{"compound": "Ga3As2Sb", "space_group": "P31m, No. 157", "system": "Ge at the As position (site 2 of 2), 1 in 12", "method": "PET-MAD-S 1.6 (machine-learned potential)", "substitution energy E_sub [eV]": 0.91}
{"compound": "full-Heusler FeCo2Si", "system": "Sb at the Si position, 1 in 8", "method": "PBEsol", "substitution energy E_sub [eV]": 2.35}
{"compound": "Ni3Si4", "space_group": "R-3m, No. 166", "system": "Sn at the Si position (6-fold site), 1 in 16", "method": "r²SCAN+rVV10", "substitution energy E_sub [eV]": 0.33}
{"compound": "Zn2AgY5", "space_group": "Fmmm, No. 69", "system": "Al at the Zn position, 1 in 8", "method": "r²SCAN", "substitution energy E_sub [eV]": -0.23}
{"compound": "AuMg7", "space_group": "Fm-3m, No. 225", "system": "Cd at the Mg position (next to 12 Mg), 1 in 56", "method": "rMS-RPBEl", "substitution energy E_sub [eV]": -0.62}
{"compound": "rock-salt ZrN", "system": "Ta at the Zr position, 1 in 27", "method": "HSE06", "substitution energy E_sub [eV]": 1.90}
{"compound": "UV2", "space_group": "Fd-3m", "system": "La substituting for U, 1 in 8", "method": "r²SCAN", "substitution energy E_sub [eV]": 1.53}
{"compound": "CuSr2O3", "space_group": "Immm, No. 71", "system": "Al at the Cu position, 1 in 5", "method": "r²SCAN+SOC", "remark": "doubtful: it includes the strain energy of another functional's geometry", "substitution energy E_sub [eV]": -3.48}
{"compound": "Co3V", "space_group": "Pm-3m, No. 221", "system": "Nb at the vanadium position, 1 in 8", "method": "PET-MAD-S 1.6 (machine-learned potential)", "substitution energy E_sub [eV]": 0.26}
{"compound": "hexagonal perovskite Nb4Ba5O15", "system": "Hf at the Nb position (3-fold site), 1 in 4", "method": "MACE-MPA-0 (machine-learned potential)", "substitution energy E_sub [eV]": -0.49}
{"compound": "C15 Cr2Ti", "system": "Ta at the Ti position, 1 in 8", "method": "r²SCAN+SOC", "substitution energy E_sub [eV]": -0.27}
{"compound": "GaAl5P6", "space_group": "P31m", "system": "Ge substituting for P (site 2 of 3), 1 in 18", "method": "PBEsol", "substitution energy E_sub [eV]": 2.39}
{"compound": "Sr5CaZn6", "space_group": "C2/m", "system": "Hf substituting for Sr (site 3 of 3), 1 in 15", "method": "r²SCAN+SOC", "remark": "doubtful: it includes the strain energy of another functional's geometry", "substitution energy E_sub [eV]": 0.55}
{"compound": "Hg6BeTe7", "space_group": "R3, No. 146", "system": "Cd at the Hg position (site 1 of 2), 1 in 12", "method": "HSE06", "remark": "doubtful: it includes the strain energy of another functional's geometry", "substitution energy E_sub [eV]": -0.61}
{"compound": "Ga6La", "space_group": "P4/nbm, No. 125", "system": "Ge at the Ga position (5-fold site), 1 in 24", "method": "r²SCAN", "remark": "doubtful", "substitution energy E_sub [eV]": 0.19}
{"compound": "rock-salt InTe", "system": "Ge at the In position, 1 in 16", "method": "HSE06", "substitution energy E_sub [eV]": 0.71}
{"compound": "ZnPt9Hf2", "space_group": "P4/mmm, No. 123", "system": "Au at the Pt position (site 2 of 4), 1 in 18", "method": "PET-OMat-S (machine-learned potential)", "substitution energy E_sub [eV]": 0.81}
{"compound": "Fe3Ge", "space_group": "Fm-3m, No. 225", "system": "Ag at the Fe position (next to 8 Fe), 1 in 24", "method": "PBEsol", "substitution energy E_sub [eV]": 2.00}
{"compound": "titanite-type CaGe2O5", "space_group": "C2/c, No. 15", "system": "Se at the Ge position (6-fold site), 1 in 8", "method": "PBEsol", "substitution energy E_sub [eV]": 4.09}
{"compound": "SrZn2Al6", "space_group": "P4/mmm", "system": "Eu substituting for Sr, 1 in 4", "method": "PBEsol", "substitution energy E_sub [eV]": -0.41}
{"compound": "Al6Cu3Ru", "space_group": "P3m1, No. 156", "system": "Cd at the Al position (site 1 of 6), 1 in 18", "method": "LDA", "remark": "doubtful: it includes the strain energy of another functional's geometry", "substitution energy E_sub [eV]": 0.77}
{"compound": "Ti2C", "space_group": "Fd-3m", "system": "La substituting for Ti, 1 in 32", "method": "optB88-vdW", "remark": "doubtful: it includes the strain energy of another functional's geometry", "substitution energy E_sub [eV]": 2.70}
{"compound": "Zn2HgSSe2", "space_group": "Imm2, No. 44", "system": "I at the Se position (next to 2 Hg and 2 Zn), 1 in 10", "method": "PET-OMat-S (machine-learned potential)", "substitution energy E_sub [eV]": 0.50}
{"compound": "Hf5In2", "space_group": "P-1", "system": "Zn substituting for In, 1 in 8", "method": "PBEsol", "substitution energy E_sub [eV]": 0.43}
{"compound": "double perovskite Sr2AlTaO6", "space_group": "Fm-3m", "system": "Pt substituting for Al, 1 in 4", "method": "HSE06", "remark": "doubtful: it includes the strain energy of another functional's geometry", "substitution energy E_sub [eV]": 9.02}
{"compound": "Au2GaSn2", "space_group": "Cmc21", "system": "Cd substituting for Ga, 1 in 6", "method": "HSE06", "substitution energy E_sub [eV]": 0.40}
{"compound": "Al2Co3Hf", "space_group": "P-3m1, No. 164", "system": "Ir at the Co position (next to 4 Al and 4 Hf), 1 in 18", "method": "LDA", "remark": "doubtful: it includes the strain energy of another functional's geometry", "substitution energy E_sub [eV]": -0.47}
{"compound": "wolframite-type MoNiO4", "system": "Nb at the Ni position, 1 in 4", "method": "PBEsol", "remark": "not the ground state", "substitution energy E_sub [eV]": -4.38}
{"compound": "In2Cu2Sb", "space_group": "C2/m, No. 12", "system": "Li at the Cu position, 1 in 12", "method": "PBEsol", "remark": "doubtful", "substitution energy E_sub [eV]": -0.85}
{"compound": "Al2BP2As", "space_group": "P3m1, No. 156", "system": "Si at the As position (next to 4 Al), 1 in 8", "method": "r²SCAN", "substitution energy E_sub [eV]": 2.05}
{"compound": "TaRhO4", "space_group": "P2/c, No. 13", "system": "Pt at the Rh position, 1 in 4", "method": "LDA", "remark": "doubtful: it includes the strain energy of another functional's geometry", "substitution energy E_sub [eV]": 1.66}
{"compound": "TaTiBa2O6", "space_group": "Fm-3m, No. 225", "system": "Mo at the Ta position, 1 in 4", "method": "r²SCAN+rVV10", "remark": "doubtful", "substitution energy E_sub [eV]": 2.31}